Mg14NiZn (Amm2, No. 38) by r2SCAN -> g(E_F) 0.32 per eV per atom
ErNiGe3 (Cmmm, No. 65) by r2SCAN -> g(E_F) 0.25 per eV per atom
Nd3Pt4 (R-3) by r2SCAN -> g(E_F) 0.43 per eV per atom
Pt9InSb2 (P4/mmm) by r2SCAN -> g(E_F) 0.34 per eV per atom